First-principles data

an As dangling bond (backed by one Al, one Ga and one In) with O in place of the As near the interface of Al2O3 on As-terminated In0.5Ga0.5As(001) (0.8 Å into the In0.5Ga0.5As from interface 2, the lower As-terminated (001) face of In0.5Ga0.5As against Al2O3) was studied in HISS (remark: one site in one model; the same calculation in HSE06 missed its lab check), where its transition level above valence band of In0.5Ga0.5As (0/-2) equals 0.42 eV.